Simulation summary

Calculations on YScFe₄ in No. 216 (-0.5% biaxial strain in the (001) plane) with DFT (PBEsol) yield a net magnetic moment μ of 0.89 Bohr magnetons per atom.